First-principles data

Crystal & Space group & Case & Method & Remark & Result \\
\hline
PrNiIn4 & Cmcm & neutral Pr vacancy, Pr-rich & DFT-r2SCAN & - & defect formation energy without geometry optimisation 3.10 eV; change in total magnetic moment excluding 4f moments 0.0 μB \\
CaP & P-62m & (10-10) surface, ending in Ca over 2 P, Ca and Ca2P2, from the bulk band edges & DFT-HSE06 & - & E$_{vac}$ − E$_{CBM}$ 2.37 eV \\
orthorhombic Sr$_{6}$CoC$_{2}$N$_{7}$ & P2$_{1}$2$_{1}$2 & (010) facet, top layer half a layer of N, then C, from the bulk band edges & DFT-HSE06 & - & ionisation energy 3.81 eV \\
Ba4Nb2TeO12 & R3m & interstitial O & r²SCAN with HSE06 band edges & further charges may be stable & ε(+/0) − E$_{v}$ 1.21 eV; donor ionization energy (+/0) 3.22 eV; ε(0/2−) − E$_{v}$ 2.53 eV; E$_{c}$ − ε(0/2−) 1.90 eV \\
tetragonal Ca$_{4}$YS$_{5}$ (calcium yttrium sulfide) & I4/mmm & (110) facet, top layer Ca$_{4}$YS$_{5}$, then Ca$_{4}$YS$_{5}$ & DFT-r2SCAN & - & γ$_{surf}$ 0.55 J m⁻² \\
SrNb0.75Ge0.25O3 & Pm-3m & random alloy & DFT-r2SCAN & - & mean separation between nearest-neighbor niobium and oxygen atoms 2.02 Å; mean separation between nearest-neighbor germanium and oxygen atoms 1.99 Å \\
C15 ZrFe2 & Fd-3m & neutral Zr vacancy, Zr-rich & DFT-r2SCAN & - & defect formation enthalpy ΔH$_{f}$ 3.31 eV \\
Mg4P6ON12 & I-43m & (211) surface, ending in half a plane of N over N, from the bulk band edges & DFT-r2SCAN & - & E$_{vac}$ − E$_{CBM}$ 2.17 eV \\
trigonal SrZnNiF$_{6}$ (strontium zinc nickel fluoride) & P$\bar{3}$1c & (10$\bar{1}$0) facet, top layer Zn (out of ZnNi), then half a layer of F, half a layer of F, Ni (out of ZnNi) and Sr$_{2}$F$_{4}$, from the bulk band edges & DFT-HSE06 & - & ionisation energy 8.01 eV \\
tetragonal CsRb$_{2}$CdH$_{5}$ (cesium rubidium cadmium hydride) & I4/mcm & missing hydrogen atom, 4c site (0, 0, 0) & r²SCAN with HSE06 band edges & further charges may be stable & ZPL energy for hole capture by the 0 charge state 2.56 eV; Franck–Condon relaxation energy on hole trapping by the 0 charge state 0.55 eV; avg. phonon energy (h⁺ capture at q = 0) 71 meV; classical activation energy for non-radiative capture of a hole by the defect with charge 0 1.83 eV; emission peak energy for radiative hole capture in charge state 0 2.01 eV; photoluminescence linewidth at 300 K for recombination of a valence-band hole with the defect in charge state 0 0.50 eV \\
Ba2BiInSe5 & Cmc21 & N on Se's site, site 4a at 0 0.04 0.63 & r²SCAN+rVV10 with HSE06 band edges & further charges may be stable & zero-phonon line for electron capture in charge state 0 1.46 eV; Franck–Condon relaxation energy on electron trapping by the 0 charge state 0.40 eV; ⟨ħω⟩ (e⁻ capture, initial q = 0) 19 meV; Huang–Rhys factor (lower bound) for electron capture in the 0 charge state 20.5; classical nonradiative multiphonon (NMP) barrier for electron capture in charge state 0 0.71 eV; PL peak position for radiative electron capture by the 0 charge state 1.06 eV \\
rhombohedral Ca$_{3}$GeN$_{3}$ & R$\bar{3}$ & (01$\bar{1}$2) facet, top layer Ca, then N, from the bulk band edges & DFT-HSE06 & - & ionisation energy 3.33 eV \\
monoclinic CdAg$_{2}$SiSe$_{2}$S$_{2}$ & C2 & (100) facet, top layer half a layer of Ag, then Se & DFT-r2SCAN & - & γ$_{surf}$ 0.28 J m⁻² \\
monoclinic Mg$_{2}$V$_{4}$O$_{9}$ (magnesium vanadium oxide) & C2/c & - & DFT-r2SCAN & - & net magnetization 0.40 μB/atom \\
Cu2MoS4 & P-42m & P on S's site & r²SCAN+rVV10 with HSE06 band edges & - & ZPL energy for hole capture by the -1 charge state 1.19 eV; Franck–Condon relaxation energy on hole trapping by the -1 charge state 0.09 eV; emission peak energy for radiative hole capture in charge state -1 1.11 eV; photoluminescence linewidth at 300 K for recombination of a valence-band hole with the defect in charge state -1 0.16 eV \\
tetragonal intermetallic Hf$_{2}$Cd & I4/mmm & (101) facet, top layer half a layer of Cd, then Hf & DFT-r2SCAN & - & mean in-plane tensile surface stress 1.4 N/m \\
monoclinic Al$_{2}$Si$_{2}$O$_{7}$ & C2/c & (110) facet, top layer O (out of SiO), then Si (out of SiO) and O & DFT-r2SCAN & - & γ$_{surf}$ 1.62 J m⁻² \\
cubic MgCd$_{3}$S$_{4}$ (magnesium cadmium sulfide) & P$\bar{4}$3m & erbium substitutional on cadmium, under the most favorable growth conditions for the defect & r²SCAN+rVV10 with HSE06 band edges & - & charge-state +1 formation energy (E$_{F}$ at the VB maximum) -0.93 eV; charge-state 0 formation energy (E$_{F}$ at the VB maximum) 1.72 eV \\
orthorhombic BaCuScSe$_{3}$ (barium copper scandium selenide) & Cmcm & (011) facet, top layer Cu, then 2 Se & DFT-r2SCAN & - & γ$_{surf}$ 0.49 J m⁻² \\
CuAu-ordered InGaP2 & P-4m2 & P vacancy & DD-RSH-CAM & - & ε(+/0) − E$_{v}$ 1.26 eV; donor ionization energy (+/0) 0.57 eV \\
triclinic Hf$_{7}$TiO$_{16}$ (hafnium titanium oxide) & P1 & missing titanium atom & r²SCAN with HSE06 band edges & - & emission bandwidth at 300 K for electron capture by a center of charge -3 0.76 eV \\
Mg2P2Se6 & R-3 & interstitial H & DD-RSH-CAM & - & ε(+/−) − E$_{v}$ 1.66 eV; E$_{c}$ − ε(+/−) 1.77 eV \\
rhombohedral LuBi$_{3}$O$_{6}$ (lutetium bismuth oxide) & R$\bar{3}$ & cobalt substitutional on lutetium, position 3a, x/a = 0, y/b = 0, z/c = 0 & r²SCAN with HSE06 band edges & further charges may be stable; Its formation energy is below zero at every Fermi level, so either the crystal takes up this defect in bulk, or a competing phase that would limit it isn't listed & number of unpaired spins in charge state +2 2; number of unpaired spins in charge state +1 1; number of unpaired spins in charge state 0 0.00; number of unpaired spins in charge state -1 3; number of unpaired spins in charge state -2 2 \\
Sr3MgPtO6 & R-3c & Mg on Pt's site & r²SCAN with HSE06 band edges & further charges may be stable & ε(−/2−) − E$_{v}$ 1.13 eV; E$_{c}$ − ε(−/2−) 3.36 eV \\
bixbyite yttrium oxide & - & germanium substitutional on yttrium paired with a nitrogen substitutional on oxygen & PBE0 & Ge_Y–N_O(+5) may not be converged & ε(5+/4+) − E$_{v}$ 0.68 eV \\
Ni2Ga3 & P-3m1 & (10-10) surface, ending in half a plane of Ga over NiGa & DFT-r2SCAN & - & γ$_{surf}$ 1.55 J m⁻² \\
rhombohedral Bi$_{3}$ScS$_{6}$ (bismuth scandium sulfide) & R$\bar{3}$ & (21$\bar{3}$4) facet, top layer Bi$_{2}$S$_{3}$, then S & r²SCAN+rVV10 & - & displacement of surface bismuth atoms away from the middle of the slab -0.11 Å \\
monoclinic IGZO & P2/m & aluminum substitutional on zinc paired with a lithium substitutional on zinc, long-range-ordered alloy & DFT-HSE06 & - & binding energy E$_{b}$ (($\mathrm{Al_{Zn}}$-$\mathrm{Li_{Zn}}$)$^{+}$ from $\mathrm{Al_{Zn}}^{+}$ + $\mathrm{Li_{Zn}}^{0}$, energy cost of separating the pair) 0.09 eV; binding energy E$_{b}$ (($\mathrm{Al_{Zn}}$-$\mathrm{Li_{Zn}}$)$^{0}$ from $\mathrm{Al_{Zn}}^{+}$ + $\mathrm{Li_{Zn}}^{-}$, energy cost of separating the pair) 0.47 eV \\
cubic LaInF$_{6}$ (lanthanum indium fluoride) & Fm$\bar{3}$m & (210) facet, top layer F, then F and LaInF$_{2}$, from the bulk band edges & DFT-r2SCAN & - & ionisation energy 9.53 eV \\
monoclinic CuMnTe$_{4}$ (copper manganese telluride) & P2/m & (001) facet, top layer Te, then Cu & r²SCAN+rVV10 & - & E$_{vac}$ − E$_{F}$ 5.16 eV \\
C40 tantalum disilicide & - & silicon diffusion via vacancies, path: the easiest that leads in all three directions & r²SCAN on a learned potential's paths & - & migration barrier E$_{m}$ for 3D percolation 0.95 eV \\
orthorhombic LaRu$_{2}$RhB$_{2}$ (lanthanum ruthenium rhodium boride) & Cmmm & (010) facet, top layer half a layer of LaRh, then B & DFT-r2SCAN & - & mean in-plane tensile surface stress 1.6 N/m \\